Calculated properties

Task: estimate the PET-MAD-S 1.6 (machine-learned potential) result for SnSi5 (P3m1).
Answer: lowest zone-center optical phonon frequency (negative if imaginary) 69.09 cm^-1